## orthorhombic BaAg2SiTe4 [I222]
r2SCAN+rVV10 results
shear modulus: 12.8 GPa
Young's modulus: 33.9 GPa

## LuOBr [Pmmn]
HSE06 results
calculated band gap: 5.69 eV

## monoclinic Cs3ZnP2H [Cm], start: HSE06
G₀W₀@HSE06 results
least direct gap by G0W0 from HSE06: 2.98 eV
excess of the least direct gap over the band gap by G0W0 from HSE06: 0.30 eV

## LaFeSn [C2/m], no spin
r2SCAN results
calculated band gap: 0.00 eV

## monoclinic Mn2VO6 [P21]
r2SCAN+U results
remark: the magnetic order is undecided
magnetic moment: 0.78 μB/atom

## tetragonal Cs2CaMnF6 [P4/mmm]
r2SCAN+U results
formation energy: -3.38 eV/atom

## orthorhombic Ca2MgP2 [Pnma]
r2SCAN results
formation energy: -1.24 eV/atom

## LiHfRhSn [F-43m]
r2SCAN results
volume: 16.4 Å³/atom

## trigonal Cs2CaYBr6 [P-3m1]
r2SCAN+rVV10 results
largest atomic moment: 0.34 μB
magnetisation: 0.00 T
lead of parallel spins over the best other order: -67 meV per magnetic atom

## ZnHfF6 [P-31c]
PBE results
formation energy: -3.20 eV/atom

## cubic K3Sb
r2SCAN+rVV10 results
density: 2.70 g/cm³
energy above competing phases: -65 meV/atom
cohesive energy: 1.94 eV/atom
experimental value: density = 2.59 g/cm³ (cubic, X-ray density)

## monoclinic CsAs4O6F [C2/m]
HSE06 results
calculated band gap: 4.29 eV

## cubic Lu4Pt3Sb4 [P-43m]
HSE06 results
calculated band gap: 0.00 eV

## CaY3H6 [R-3m]
r2SCAN results
formation energy: -0.67 eV/atom

## Gd6S11 [P2]
PBE results
formation energy: -1.80 eV/atom

## rhombohedral CaB2C [R-3m]
r2SCAN results
magnetic moment: 0.00 μB/atom